Q: What does r2SCAN give for CuY2Ge2 (C2/m, #12) (remark: metallic, and in good metals electrons carry most of the heat)?
A: The bulk over shear modulus is 1.58, the longitudinal sound speed is 5.16 km/s, the transverse sound speed is 3.02 km/s, the mean sound speed is 3.35 km/s, the Debye temperature is 366 K and the minimum lattice thermal conductivity is 0.84 W/(m K).

Task: estimate the r2SCAN result for AlTi (I41/amd, #141) (remark: metallic, and in good metals electrons carry most of the heat).
Answer: bulk over shear modulus 2.49, longitudinal sound speed 6.94 km/s, transverse sound speed 3.55 km/s, mean sound speed 3.98 km/s, Debye temperature 468 K and minimum lattice thermal conductivity 1.2 W/(m K)

Q: What does r2SCAN give for Ir4SrP3 (P4/mmm, #123) (remark: metallic, and in good metals electrons carry most of the heat)?
A: The bulk over shear modulus is 2.21, the longitudinal sound speed is 4.41 km/s, the transverse sound speed is 2.34 km/s, the mean sound speed is 2.62 km/s, the Debye temperature is 304 K and the minimum lattice thermal conductivity is 0.77 W/(m K).

Task: estimate the r2SCAN result for Sc3Ni2RuGa3 (P-62m) (remark: metallic, and in good metals electrons carry most of the heat).
Answer: bulk over shear modulus 2.61, longitudinal sound speed 5.38 km/s, transverse sound speed 2.71 km/s, mean sound speed 3.04 km/s, Debye temperature 361 K and minimum lattice thermal conductivity 0.96 W/(m K)